DFT results

[r2SCAN+rVV10] intermetallic V₅IrGa₂ (space group #139): DOS within ~0.4 eV of E_F = 1.059 states/eV per atom
[DFT-PBEsol] Ba5Pd2Bi (space group Fmmm), neutral Bi-on-Pd antisite, 32-atom cell: DOS within ~0.4 eV of E_F = 0.779 states/eV per atom
[DFT-HSE06] Sr₂MnFeO₆ (strontium manganese iron oxide) (space group #123), neutral missing O atom (next to 1 Fe and 1 Mn), cell size N_atoms = 40: DOS within ~0.4 eV of E_F = 0.032 states/eV per atom, degree of spin polarisation around E_F = 92.70 %, net spin magnetisation per cell = 30 μB, largest local spin magnetic moment μ_spin = 3.970 μB
[r2SCAN+SOC] intermetallic Ta₆W₅Al (space group #12), neutral missing Ta atom (next to 2 Al, 6 Ta and 6 W), cell size N_atoms = 24: DOS within ~0.4 eV of E_F = 0.727 states/eV per atom
[HISS] IrPd3As8 (space group R-3): DOS within ~0.4 eV of E_F = 0.251 states/eV per atom
[LAK] La₂Pd₄Ge₃As (space group #99): DOS within ~0.4 eV of E_F = 0.464 states/eV per atom
[DFT (LDA)] NiAgAl2 (space group P4/mmm), Pt substituting for Ni, 1 in 8: DOS within ~0.4 eV of E_F = 0.275 states/eV per atom
[DFT-PBEsol] Sc3Pd2AlGa3 (space group P-6): DOS within ~0.4 eV of E_F = 0.410 states/eV per atom
[r2SCAN+SOC] Mg2In9Ga (space group P4/mmm), Sn substituting for In (site 1 of 4), 11.1% Sn: DOS within ~0.4 eV of E_F = 0.468 states/eV per atom
[vdW-DF2] La₂PdCu₃As₄ (lanthanum palladium copper arsenide) (space group #115): DOS within ~0.4 eV of E_F = 0.336 states/eV per atom
[r2SCAN+SOC] ordered AlP₀.₅As₀.₅ (space group #187), substitutional Ge impurity at the As site, 1/9 substitution: DOS within ~0.4 eV of E_F = 0.191 states/eV per atom
[r2SCAN+SOC] ordered Ta₀.₂₅Nb₀.₇₅As₀.₂₅P₀.₇₅ (space group #8), neutral As-on-Nb antisite defect (site 1 of 6), cell size N_atoms = 32: DOS within ~0.4 eV of E_F = 0.329 states/eV per atom
[r2SCAN+D3(BJ)] ordered Hf₀.₅Ti₀.₅SeTe (space group #156): DOS within ~0.4 eV of E_F = 0.366 states/eV per atom
[optB88-vdW] RuPtO₄ (ruthenium platinum oxide) (space group #14), neutral N in an interstitial position, cell size N_atoms = 24: DOS within ~0.4 eV of E_F = 0.449 states/eV per atom
[DFT-HSE06] TiFeP (titanium iron phosphide) (space group #189): DOS within ~0.4 eV of E_F = 0.335 states/eV per atom
[SOGGA11] WGe₂ (tungsten germanide) (space group #139), substitutional Au impurity at the W site, 1/9 substitution: DOS within ~0.4 eV of E_F = 0.267 states/eV per atom